We ran r2SCAN+U on La3FeO7 (Cmcm) and found that its root mean square displacement (RMSD) of O along the crystallographic a axis at 298 K is 0.099 Å, its rms vibrational amplitude of O in the b direction at 298 K is 0.108 Å and its rms displacement of O along c at 298 K is 0.089 Å. When RbVF$_4$·2H$_2$O (C2/c) (300 K) is calculated with r2SCAN+U, the 50% quantile of the κ$_L$-weighted phonon frequency distribution for a 100 nm grain size is 57 1/cm and the 90% quantile of the κ$_L$-weighted phonon frequency distribution for a 100 nm grain size is 329 1/cm.